We ran DFT (PBEsol) on the (010) face of monoclinic CoPdNi3 (space group Cm, No. 8) (d_slab = 5.1 Å) and found that its magnetic moment is 0.88 μB/atom.